Computed values

Compound	Space group	Case	Theory	Remark	Result
AgGaGeSe4	I-4	at 300 K	r2SCAN+rVV10	-	lattice thermal conductivity 2.1 W m⁻¹ K⁻¹; lattice thermal conductivity κl in the absence of isotopic disorder 2.1 W m⁻¹ K⁻¹; polycrystalline lattice thermal conductivity (100 nm grain size) 1.3 W m⁻¹ K⁻¹; lattice component of thermal diffusivity 1.3 mm²/s; ρc_v 1.55 MJ/(m³ K); heat-capacity-weighted phonon–phonon linewidth in per cent of frequency 2.1
Hg(IO3)2	P21	-	r2SCAN and r2SCAN+rVV10	signs depend on the cell's orientation	purely electronic Pockels coefficient r22 1.09 pm/V; purely electronic Pockels coefficient r61 0.93 pm/V; purely electronic Pockels coefficient r52 0.33 pm/V; purely electronic Pockels coefficient r12 1.00 pm/V; purely electronic Pockels coefficient r43 0.97 pm/V; purely electronic Pockels coefficient r32 1.04 pm/V
Ruddlesden–Popper Ba3Zr2O7	-	electron transport	HSE06 + spin-orbit coupling	-	absolute Seebeck coefficient S(T = 300 K) at doping level N = 1e+18 cm⁻³ -477 uV/K; absolute Seebeck coefficient S(T = 300 K) at doping level N = 1e+19 cm⁻³ -279 uV/K; absolute Seebeck coefficient S(T = 300 K) at doping level N = 1e+20 cm⁻³ -96 uV/K; absolute Seebeck coefficient S(T = 300 K) at doping level N = 1e+21 cm⁻³ -32 uV/K
C4H8ClLiO2	P212121	-	r2SCAN+rVV10	-	average frequency weighted by the Li partial VDOS 386 cm⁻¹; average frequency weighted by the H partial VDOS 1712 cm⁻¹; average frequency weighted by the C partial VDOS 830 cm⁻¹; average frequency weighted by the O partial VDOS 548 cm⁻¹; average frequency weighted by the Cl partial VDOS 126 cm⁻¹
LaY(AsO4)2	I-4	-	r2SCAN	-	max. phonon frequency 886 cm⁻¹; highest LO phonon frequency at Γ 886 cm⁻¹; average phonon frequency ⟨ω⟩ 387 cm⁻¹; ΘD from the first moment of the phonon DOS 743 K; width of the largest phonon bandgap 223 cm⁻¹; phonon zero-point energy EZP 72.0 meV/atom
CuMnCrS4	Imma	T = 300 K	r2SCAN	-	ω at 50% κph accumulation 50 cm⁻¹; ω at 90% κph accumulation 116 cm⁻¹
tetragonal SrMoO4	-	T = 300 K	r2SCAN	-	size of cubic forces relative to harmonic forces in per cent for classical thermal motion 14; 4ph percentage of the scattering rate of heat-carrying modes 8; tunnelling contribution as a percentage of thermal conductivity 7
ZnBeS2	P-4m2	-	r2SCAN	-	highest LO frequency of the IR-active modes 613 cm⁻¹